Computed values

Compound & Symmetry & System & Theory & Remark & Result & experiment \\
\hline
zinc blende ZnS & - & - & DFT-r2SCAN & - & ρ$_{calc}$ 4.13 g/cm³; decomposition energy ΔE$_{d}$ (compound minus competing phases) -601 meV per atom; cohesive energy 3.18 eV per atom & density 4.09 g/cm³ (β, 300 K), cohesive energy 609 kJ/mol (zinc blende) \\
Mg$_{2}$Zn$_{3}$SeS$_{4}$ & #8 & temperature: 300 & r2SCAN+rVV10 & - & lattice contribution to the c-axis thermal conductivity at 300 K from Boltzmann transport theory at the r2SCAN level 9.55 W/(m·K) & - \\
Ga$_{4}$GeSb$_{2}$Te & #121 & temperature: 600, bands: hse06, carriers: holes, doping: 19 & r2SCAN's bands fitted to HSE06's (with spin-orbit coupling) & - & HSE06 band gap of the underlying bands, including spin–orbit coupling 0.74 eV & - \\
RbSbBrF$_{3}$ & #2 & - & DFT-HSE06 & - & calculated electronic band gap 4.76 eV & - \\
Ge$_{2}$Te$_{3}$ & #12 & - & r2SCAN+U+rVV10 & - & incompressibility 12 GPa & - \\
In$_{2}$MoO$_{6}$ & #136 & - & DFT-r2SCAN & - & elastic shear modulus 74 GPa; elastic modulus (E) 197 GPa & - \\
Cs$_{4}$RuO$_{5}$ & #5 & - & DFT-r2SCAN & - & mean atomic volume 23.5 Å3/atom & - \\
Ti$_{4}$Ni$_{2}$As$_{3}$ & #11 & - & r2SCAN+rVV10 & - & magnetic moment 0.00 Bohr magnetons per atom & - \\
Cs$_{2}$Cu$_{2}$ZrSe$_{4}$ & #21 & - & HSE06, with r2SCAN's spin-orbit correction & - & calculated absorber energy bandgap (E$_{g}$) in the photodiode 2.60 eV & - \\
PbSb$_{2}$Te$_{4}$ & #166 & - & G0W0@r2SCAN & - & bandgap calculated with G0W0 0.59 eV & - \\
LuTa3O9 & P21/m & - & DFT-r2SCAN & - & magnetic moment 0.00 Bohr magnetons per atom & - \\
(2 1 0) orthorhombic SnCaN2 surface & Pna2_1 & - & DFT-r2SCAN & - & E$_{surf}$ 1.40 J m⁻² & - \\
Y$_{5}$Cd$_{4}$Al & #123 & - & DFT-r2SCAN & - & ρ$_{calc}$ 5.98 g/cm³; decomposition energy ΔE$_{d}$ (compound minus competing phases) 7 meV per atom; cohesive energy 3.25 eV per atom; density of states at the Fermi energy 0.72 per eV per atom & - \\
Tb$_{3}$P$_{2}$Se & #164 & - & DFT-r2SCAN & 4f moments left out & magnetic moment 0.00 Bohr magnetons per atom & - \\
Sr3Al2O6 & R-3 & - & PBE0 & - & formation energy per atom -3.03 eV per atom & Sr3Al2O6 (Pa-3): formation enthalpy -844.79 kcal/mol, or -3.3303 eV/atom (298 K) \\
Gd$_{3}$Tl$_{7}$ & #65 & - & DFT-r2SCAN & - & calculated electronic band gap 0.00 eV & - \\
Ni6GaAs & Fm-3m & - & DFT-r2SCAN & - & formation energy per atom -0.21 eV per atom & - \\
beta-strontium cyanamide & - & - & DFT-r2SCAN & - & ρ$_{calc}$ 3.08 g/cm³; decomposition energy ΔE$_{d}$ (compound minus competing phases) -415 meV per atom; cohesive energy 5.73 eV per atom & - \\
AlGeTe$_{3}$ & #162 & - & DFT-HSE06 & - & calculated electronic band gap 1.71 eV & - \\
Al2Te3 & Cc & - & AMSET without the carriers' screening of phonons (r2SCAN's bands fitted to HSE06's, with spin-orbit coupling) & - & AMSET-calculated hole mobility μ$_{h}$ at 600 K 10 cm²/Vs; maximum p-type power factor at 600 K from AMSET 5.0 μW/(cm K²); AMSET-predicted Seebeck coefficient α at n$_{h}$ = 10¹⁹ cm⁻³ and T = 600 K 401 uV/K; peak p-type ZT at 600 K with an assumed lattice thermal conductivity 0.26; AMSET-calculated p-type mobility at 600 K along the axis with the second-highest mobility 6 cm²/Vs; Fröhlich scattering rate for holes in the pristine material at 600 K 168.7 per ps & - \\
stannite CuZn$_{2}$GaS$_{4}$ & - & - & DFT-r2SCAN & - & ρ$_{calc}$ 4.27 g/cm³; decomposition energy ΔE$_{d}$ (compound minus competing phases) 3 meV per atom; cohesive energy 3.53 eV per atom & - \\
La$_{3}$ZrO & #221 & (100) facet & DFT-PBEsol & - & E$_{surf}$ 0.98 J m⁻² & - \\
Ba$_{2}$TaO$_{4}$ & #139 & - & r2SCAN, for the best-conducting or the mean polarisation & - & lowest plasmon excitation energy (polarization-averaged or polarized along the best-conducting direction) 1.96 eV & - \\
MnZrO3 & R3c & - & HSE06, on the structure from r2SCAN & - & electronic contribution to the dielectric constant 4.37 & - \\